Simulation summary

HfZrCN in Pmm2 was studied in DFT-HSE06, where its atomic volume equals 12.2 Å³/atom.